Simulation summary

When Zr_i in monoclinic ZrO2 (space group P21/c) (charge +1, spin 1/2, about C1 symmetry, nucleus: Zr with 7 O at 2.05 to 2.28 Å, 5.32 Å from the atom with the most spin) is calculated with DD-PBE0 on HSE06 geometries (remark: hardly checked against measurements for such a metal; much of the isotropic part may be the PAW potential's error; the isotropic part is numerically unsure by about 3 MHz; the orbital term is left out, and may be large; the isotropic part lacks core polarization), the ⁹¹Zr isotropic hyperfine coupling constant is -6.48 MHz.